PBEsol run on orthorhombic BaCaIn₂N₂ (Imma, #74), lattice parameters set to BaSrIn₂N₂ values finished: density of states within about 0.4 eV of the Fermi level = 0.201 states/eV per atom
r²SCAN run on rhombohedral B₂AsSb (R3m, #160) finished: elastic constant C33 = 294.6 GPa, elastic constant C44 = 97.42 GPa, Poisson's ratio (Hill average) = 0.155, Vickers hardness (empirical estimate) = 16.05 GPa, longitudinal speed of sound in a polycrystal = 6.770 km/s, transverse speed of sound in a polycrystal = 4.326 km/s
HSE06 run on monoclinic Ni₂TaPO₇ (Cm, #8) (remark: not the ground state) finished: magnetic moment = 0.36 μB per atom
LDA run on tetragonal Hf₄Zr (I4/m, #87) finished: theoretical band gap = 0.00 eV
HLE16 run on tetragonal Mg₂Hg₃Te₅ (I4̄m2, #119) finished: theoretical smallest direct gap = 0.903 eV
PBEsol run on hexagonal TiNiAs (P6₃/mmc, #194), lattice parameters set to HfNiAs values (remark: without LO-TO splitting) finished: highest zone-center phonon = 335 cm⁻¹
r²SCAN run on tetragonal Ti₂Pt₂NiCuAl₂ (P4̄m2, #115), at p = 10 GPa (remark: without LO-TO splitting) finished: highest zone-center phonon = 367 cm⁻¹
PET-OMat-S+D3(BJ) (machine-learned potential) run on rhombohedral GeSbTe₃ (R3̄, #148) finished: volume = 31.3 Å³ per atom
PBEsol run on monoclinic SnHfGe₂O₇ (C2, #5) finished: mean electronic relative permittivity = 4.535, long-wavelength refractive index (mean over directions) = 2.130
rVV10 run on trigonal Hf₂ZrPbSe₈ (P3m1, #156) finished: bulk modulus = 34 GPa
HSE06 run on tetragonal AuCu₂SbS₄ (I4̄2m, #121), uniaxially strained by -2% along [001] (remark: doubtful) finished: theoretical smallest direct gap = 0.521 eV
PBEsol run on orthorhombic K₂Tl₂Se₃S (Fmm2, #42) (remark: doubtful) finished: static dielectric constant = 13.0
SevenNet-0 (machine-learned potential) run on monoclinic MgGa₂GeN₄ (Pm, #6) finished: lowest optical phonon at the zone centre (negative if imaginary) = 130.2 cm⁻¹
r²SCAN run on monoclinic Cd₂Zn (C2/m, #12), lattice parameters set to Au₂Zn values finished: lowest optical phonon at the zone centre (negative if imaginary) = 101.3 cm⁻¹
PET-MAD-S 1.6+D3(BJ) (machine-learned potential) run on hexagonal ZnMoN₂ (P6₃/mmc, #194), biaxially strained by +1.5% in the (101̄0) plane finished: volume = 9.8 Å³ per atom
PBEsol run on orthorhombic Ba₂MgCd₃Ge₄ (C222, #21), biaxially strained by -1% in the (001) plane finished: energy relative to the unstrained cell = 1.205 meV/atom, mean in-plane stress, positive in tension = -0.935 GPa